Task: estimate the PBEsol+D3(BJ) result for a sheet of GaAl2Te3 in C2/m (2 layers).
Answer: valence band maximum below the vacuum level 4.83 eV

Q: What does PBEsol give for InAlPAs(100) in Pmn21, #31 (8.2 Å slab)?
A: The valence band maximum below the vacuum level is 5.40 eV.

Q: What does r2SCAN give for MgTaN2(101) in I41/amd, #141 (3.8 Å slab)?
A: The valence band maximum below the vacuum level is 3.18 eV.

Measurements on GaAs (F-43m) find an ionisation energy of 5.68 eV ((001) face, 4x6 reconstruction, work function plus Fermi level position).
Q: What does HSE06 give for SC16 GaAs(001) (6.9 Å slab)?
A: The valence band maximum below the vacuum level is 5.65 eV.

Q: What does HISS give for Cu2CdSiS2Se2(110) in Fmm2, #42 (5.5 Å slab)?
A: The valence band maximum below the vacuum level is 6.91 eV.

Task: estimate the HISS+SOC result for CsTiO6I(11-20) in P312, #149 (10.4 Å slab).
Answer: valence band maximum below the vacuum level 9.27 eV

Q: What does PBEsol give for the (010) surface of BaSr4O5 in C2/m (3.7 Å film)?
A: The valence band maximum below the vacuum level is 3.23 eV.

Q: What does MS-PBEl give for CaV2O6(001) in C2/c, #15 (11.1 Å slab)?
A: The valence band maximum below the vacuum level is 6.86 eV.

Task: estimate the HISS result for a neutral vacancy on the zirconium sublattice (V(Zr)) in a sheet of ZrBrCl (36-atom host supercell) (remark: doubtful).
Answer: valence band maximum below the vacuum level 5.19 eV

Task: estimate the r2SCAN+rVV10 result for the (10-10) surface of NaGeP in P63mc (12.5 Å film).
Answer: valence band maximum below the vacuum level 3.78 eV

Q: What does r2SCAN give for Cd2Hg2ZnTe5(100) in I-4m2, #119 (6.8 Å slab)?
A: The valence band maximum below the vacuum level is 5.13 eV.

Task: estimate the TASK result for a sheet of InGa5Se2S4 in Cm (2 layers) (remark: doubtful).
Answer: valence band maximum below the vacuum level 6.29 eV

Q: What does AM05 give for a 2D sheet of Pt3S2Te4?
A: The valence band maximum below the vacuum level is 4.73 eV.

Q: What does r2SCAN give for the (110) surface of Tl5BiSe4 in C2/m (8.3 Å film)?
A: The valence band maximum below the vacuum level is 4.81 eV.

Task: estimate the HSE06 result for SrCuBi(11-20) in R3m, #160 (6.9 Å slab).
Answer: valence band maximum below the vacuum level 3.83 eV

Task: estimate the PBEsol result for B4P3As(11-20) in P3m1, #156 (4.8 Å slab).
Answer: valence band maximum below the vacuum level 5.74 eV